r²SCAN predicts that Ti2 Zr1 in P6/mmm, no. 191 has a D_calc of 5.27 g/cm³, a decomposition energy (negative if stable) of 33 meV atom⁻¹, an atomization energy per atom of 4.99 eV atom⁻¹ and a DOS at EF of 0.80 per eV per atom. r²SCAN predicts that double perovskite barium calcium tungstate in Fm-3m, no. 225 has a D_calc of 6.65 g/cm³, a decomposition energy (negative if stable) of -67 meV atom⁻¹ and an atomization energy per atom of 6.19 eV atom⁻¹.